Computed values

1. KBe4As3 in P4/mmm, #123: HSE06 with spin-orbit coupling E_g,dir − E_g (HSE06+SOC) 0.51 eV, E_g(HSE06) − E_g(HSE06+SOC) 0.12 eV